Computed values

formula; case; theory; remark; energy relative to the mean of the two neighbouring charge states (positive if this form is never stable) [eV]
amorphous InGaZnO4 of low density (5.24 g/cm³); "O vacancy holding two H (charge +1; as one H on metal and a hydroxyl; the missing O was bonded to 1 In, 1 Ga and 1 Zn; nearest metals Ga at 1.7 Å, Zn at 2.0 Å, Zn at 2.9 Å, In at 3.0 Å and In at 3.6 Å)"; HSE06; "not checked against measurements; a learned potential made the glass"; -0.45